DFT results

compound & symmetry & system & functional & remark & result \\
\hline
Cu2MgGeSe4 & I-42m, #121 & - & r²SCAN+rVV10 & - & LTC in the direction of easiest heat flow at 300 K from the phonon Boltzmann equation at the r2SCAN level 5.06 W/(m K) \\
MgPdZn2 & I4/mmm, #139 & - & r²SCAN+rVV10 & - & ΔHf -0.4 eV atom⁻¹ \\
Hf3SnO8 & P1, #1 & - & r²SCANh & - & V/N 12 Å³ per atom \\
Ag2MgSiSe3S & Pc, #7 & - & DD-r²SCANH with spin-orbit coupling & - & calculated band-gap energy 2.9 eV \\
Ca3Ta6O11 & P-3m1 & - & DD-RSH-CAM with spin-orbit coupling & - & calculated band-gap energy 1.6 eV \\
B1 MgS & - & - & r²SCAN with independent particles and HSE06's gap, where absorption reaches 1 per μm & by direct transitions alone, 1.05 eV above the indirect gap & optical absorption edge taken at α = 1 μm⁻¹ 4.85 eV \\
PbSc2S4 & Pnma, #62 & - & HSE06 & - & calculated band-gap energy 2.4 eV \\
C15 ScIr2 & Fd-3m, #227 & - & r2SCAN & - & magnetic moment 0.0 Bohr magnetons per atom \\
Ti2VO4 & C2/m & temperature: 300 & r²SCAN+U & without scattering by spins & largest principal value of the r2SCAN+U BTE lattice thermal conductivity tensor at 300 K 21.96 W/(m K); average κL at 300 K without isotope scattering (r2SCAN+U, phonon BTE) 18.94 W/(m K); BTE-calculated LTC along the a axis at 300 K using r2SCAN+U 13.93 W/(m K); b-axis κL at 300 K from the phonon BTE with r2SCAN+U 20.28 W/(m K); κph ∥ c (300 K, BTE, r2SCAN with Hubbard U) 21.60 W/(m K) \\
BaTe3 & P-421m, #113 & - & HSE06 & - & calculated band-gap energy 1.5 eV \\
K5Bi2Sb2(20-1) surface & C2/m, #12 & - & r2SCAN & perhaps lowered by a distortion & E_surf 0.2 J m-2 \\
Hf2S & P63/mmc, #194 & - & G0W0 from r²SCAN & - & hot-electron lifetime at 2 eV (G0W0) 5.2 fs; G0W0 electron inelastic mean free path at 2 eV 2.5 nm; G0W0 electron inelastic mean free path at 5 eV 0.6 nm; τh at 2 eV (G₀W₀) 4.9 fs; G0W0 hole inelastic mean free path at 2 eV 1.3 nm \\